Calculated properties

TiFeNiGa in F-43m, #216 by r2SCAN (remark: not the ground state) -> E_form -0.41 eV per atom